Simulation summary

LDA + Kubo-Greenwood on PBEsol geometries predicts that a random distribution of interstitial carbon in cubic AlRu [Pm$\bar{3}$m, No. 221] (2.8 per 100 lattice sites, atoms at rest, averaged over directions) (remark: not checked against measurements) has a residual electrical resistivity of 10.0 μΩ·cm and a specific residual resistivity of the defects ρ$_{0}$/c of 3.5 μΩ cm per % of sites. PBEsol + Kubo-Greenwood predicts that randomly distributed Rh vacancies in cubic AlRh [Pm$\bar{3}$m, No. 221] (11.8 per 100 lattice sites, or 24% of the Rh sites, atoms at rest, averaged over directions) (remark: not checked against measurements) has a residual electrical resistivity of 98.7 μΩ·cm and a specific residual resistivity of the defects ρ$_{0}$/c of 8.4 μΩ cm per % of sites. PBEsol + Kubo-Greenwood predicts that disorder due to antisite defects in hexagonal Pd$_{2}$Si [P$\bar{6}$2m, No. 189] (long-range order parameter 0.76, where 1 is ordered and 0 random, atoms at rest, averaged over directions) (remark: not checked against measurements; part may come from the host's own distortion; the lattice partly rebuilt itself on relaxing; a cell changed shape, which a film might not allow; not fully relaxed) has a residual electrical resistivity of 137 μΩ·cm. PBEsol + Kubo-Greenwood gives a random distribution of Al on the Cu sublattice of tetragonal Al$_{2}$Cu [I4/mcm, No. 140] (6.2 per 100 lattice sites, or 19% of the Cu sites, atoms at rest, averaged over directions) (remark: not checked against measurements; the extrapolation to zero broadening is over 20% unsure; may be somewhat high, as the method gives the perfect crystal a resistivity too) a residual electrical resistivity of 4.5 μΩ·cm and a specific residual resistivity of the defects ρ$_{0}$/c of 0.73 μΩ cm per % of sites. PBEsol + Kubo-Greenwood gives randomly distributed Co vacancies in cubic AlCo [Pm$\bar{3}$m, No. 221] (6.1 per 100 lattice sites, or 12% of the Co sites, atoms at rest, averaged over directions) (remark: not checked against measurements; over 15% unsure, as the sampled cells differ) a residual electrical resistivity of 75.1 μΩ·cm and a specific residual resistivity of the defects ρ$_{0}$/c of 12 μΩ cm per % of sites. r2SCAN + Kubo-Greenwood on PBEsol geometries gives a random distribution of Al on the Ni sublattice of trigonal Al$_{3}$Ni$_{2}$ [P$\bar{3}$m1, No. 164] (6.0 per 100 lattice sites, or 15% of the Ni sites, atoms at rest, averaged over directions) (remark: not checked against measurements) a residual electrical resistivity of 36.1 μΩ·cm and a specific residual resistivity of the defects ρ$_{0}$/c of 6.0 μΩ cm per % of sites. r2SCAN + Kubo-Greenwood on PBEsol geometries predicts that antisite disorder in Al3Ni [Pnma] (long-range order parameter 0.75, where 1 is ordered and 0 random, atoms at rest, averaged over directions) (remark: not checked against measurements) has a residual electrical resistivity of 63.0 μΩ·cm. LDA + Kubo-Greenwood on PBEsol geometries gives randomly distributed Si vacancies in cubic RuSi [Pm$\bar{3}$m, No. 221] (11.8 per 100 lattice sites, or 24% of the Si sites, atoms at rest, averaged over directions) (remark: not checked against measurements) a residual electrical resistivity of 61.4 μΩ·cm and a specific residual resistivity of the defects ρ$_{0}$/c of 5.2 μΩ cm per % of sites. LDA + Kubo-Greenwood on PBEsol geometries predicts that V$_{3}$Si (amorphous) (melt-quenched, atoms at rest) (remark: the same calculation in r2SCAN missed its lab check on glasses; a learned potential made the glass) has a ρ$_{0}$ of 152 μΩ·cm. PBEsol + Kubo-Greenwood gives a random distribution of Al on the Sc sublattice of cubic ScAl$_{3}$ [Pm$\bar{3}$m, No. 221] (2.9 per 100 lattice sites, or 12% of the Sc sites, atoms at rest, averaged over directions) (remark: not checked against measurements) a residual electrical resistivity of 30.6 μΩ·cm and a specific residual resistivity of the defects ρ$_{0}$/c of 11 μΩ cm per % of sites. LDA + Kubo-Greenwood on PBEsol geometries gives a random distribution of interstitial hydrogen in cubic CoSi$_{2}$ [Fm$\bar{3}$m, No. 225] (2.9 per 100 lattice sites, atoms at rest, averaged over directions) (remark: not checked against measurements; the extrapolation to zero broadening is over 20% unsure) a residual electrical resistivity of 4.2 μΩ·cm and a specific residual resistivity of the defects ρ$_{0}$/c of 1.4 μΩ cm per % of sites. PBEsol + Kubo-Greenwood predicts that Al$_{8}$Mo$_{3}$ (amorphous) (melt-quenched, atoms at rest) (remark: the same calculation in r2SCAN missed its lab check on glasses; a learned potential made the glass) has a ρ$_{0}$ of 274 μΩ·cm. LDA + Kubo-Greenwood on PBEsol geometries gives antisite disorder in OsAl [Pm-3m] (long-range order parameter 0.00, where 1 is ordered and 0 random, atoms at rest, averaged over directions) (remark: not checked against measurements; run without spin, though such a defect may be magnetic; the lattice partly rebuilt itself on relaxing; a cell changed shape, which a film might not allow) a residual electrical resistivity of 191 μΩ·cm. r2SCAN + Kubo-Greenwood on PBEsol geometries gives a random distribution of P on the Ir sublattice of cubic Ir [Fm$\bar{3}$m, No. 225] (2.9 per 100 lattice sites, atoms at rest, averaged over directions) (remark: not checked against measurements; spin-orbit coupling, which is left out, would probably raise it) a residual electrical resistivity of 14.4 μΩ·cm and a specific residual resistivity of the defects ρ$_{0}$/c of 5.0 μΩ cm per % of sites. PBEsol + Kubo-Greenwood gives Ta$_{36}$Al$_{24}$N$_{40}$ (amorphous) (melt-quenched, atoms at rest) (remark: the same calculation in r2SCAN missed its lab check on glasses; the true value may be far higher, owing to localization; a learned potential made the glass) a ρ$_{0}$ of 346 μΩ·cm. r2SCAN + Kubo-Greenwood on PBEsol geometries predicts that disorder due to antisite defects in cubic AlNi [Pm$\bar{3}$m, No. 221] (long-range order parameter 0.51, where 1 is ordered and 0 random, atoms at rest, averaged over directions) (remark: not checked against measurements; a cell changed shape, which a film might not allow) has a residual electrical resistivity of 73.4 μΩ·cm.